Simulation summary

| crystal | space group | case | theory | remark | result |
|---|---|---|---|---|---|
| C10H10F6ClN2P | C2/m, #12 | +1.5% shear deformation between [100] and [010] | HSE06+D3 | - | orientationally averaged effective hole mass (harmonic average) 7.354 m0; strain-induced change in total energy 0.051 meV per atom; shear stress 0.016 GPa |
| Cs2HfBr5I | I4mm, #107 | -1% (110) biaxial strain | HLE17 | - | orientationally averaged effective hole mass (harmonic average) 1.386 m0 |
| LuSiO | R-3m | - | LAK | - | orientationally averaged effective hole mass (harmonic average) 0.661 m0 |
| Pb3SnHf2O9 | P4/mmm | at 1.5 GPa | mBJ | - | orientationally averaged effective hole mass (harmonic average) 0.625 m0 |
| C10H10I4N2Zn | P21/c, #14 | - | r2SCAN+D3(BJ)-ATM | doubtful | orientationally averaged effective hole mass (harmonic average) 7.317 m0 |
| In2HfZrF10 | Cm, #8 | lattice fixed to that of In2ZrTiF10 | DFT-r2SCAN | doubtful | orientationally averaged effective hole mass (harmonic average) 1.185 m0 |
| BaAg2SiO3Se | Cmm2, #35 | -2% (100) biaxial strain | DFT-r2SCAN | doubtful | orientationally averaged effective hole mass (harmonic average) 1.570 m0 |
| GdInSe2 | R-3m | - | DFT-r2SCAN | - | orientationally averaged effective hole mass (harmonic average) 0.214 m0; highest spin magnetic moment among all atomic sites 6.774 Bohr magnetons |